Computed values

Q: What does r²SCAN ΔSCF on r²SCAN+rVV10 geometries give for a surface Zn atom (bonded to H and 3 O; 1.0 Å below the adsorbate-free surface's top heavy atom) beside reacted SiH4 (split into SiH3 (on O) and H (on Zn)) on hydroxylated w-ZnO(0001) with a bridging OH coverage of 5.6 nm⁻² (adsorbate coverage of 0.92 per nm²) (remark: its lab check passed, but had no case like this; the slab has an unscreened polarization field; the slab's own field lowers the top's lines by roughly 0.2 eV against the substrate's; its calibration, in a metal, may not carry over; other products may be lower)?
A: The Zn 2p3/2 core-level binding energy (CLBE, from the surface's pre-adsorption vacuum level, aligned to one measured peak) is 1024.00 eV.